Simulation summary

r2SCAN run on amorphous InGaZnO4, O atom (bonded to 2 In and 1 Ga; 2.75 Å from the defect) at interstitial H (charge +1; as a hydroxyl; nearest metals In at 2.3 Å, Ga at 2.4 Å, In at 2.5 Å, Ga at 2.6 Å and Ga at 2.9 Å) (remark: not checked against measurements; a learned potential made the glass; without the cell's charged background, about 0.2 eV higher per unit of positive charge; with the core hole its sign may differ) finished: initial-state O 1s core-level shift (CLS) from the mean O binding energy in the defect-free film = 0.03 eV, initial-state O 1s core-level shift (CLS) from the same atom's binding energy in the pristine structure = 0.09 eV